| formula | system | theory | remark | optical (vertical) defect level for charge -1 → 0, referenced to the valence band edge of InAs [eV] | reorganisation energy released in charge state 0 after vertical charge transition from -1 [eV] | offset ΔQ of the potential energy minima in the configuration coordinate diagram, 0/-1 [amu^½ Å] |
|---|---|---|---|---|---|---|
| an As vacancy near the interface of Al2O3 on In-terminated InAs(001) | 2.0 Å into the InAs from interface 1, the upper cation-terminated (001) face of InAs against Al2O3, at a site bonded to 4 In | HSE06 hybrid DFT | one site in one model; one charge is only metastable; includes a wider rearrangement of the stack; the defect moves or rebonds away from this site; a charge may be bound only by the small cell; this method missed its lab check; includes rebonding | 0.42 | 0.61 | 25.0 |